When WO(P2O7) in Pnma is calculated with r²SCAN, the principal EFG component V_zz at the W site is -13.0 ×10²¹ V/m² and the EFG asymmetry parameter η at the W site is 0.96.